Simulation summary

compound	system	functional	remark	A_iso(¹⁷⁷Hf) [MHz]	¹⁷⁷Hf anisotropic hyperfine parameter b (A∥ = a + 2b) [MHz]
monoclinic HfO₂	Y–Cu complex (Y_Hf–Cuᵢ), charge +1, spin 1/2, about C1 symmetry, nucleus: Hf with 7 O at 2.05 to 2.23 Å and 1 Cu at 2.55 Å, 2.55 Å from the atom with the most spin	r2SCAN on HSE06 geometries	hardly checked against measurements for such a metal; the isotropic part lacks core polarization	-6.20	-0.31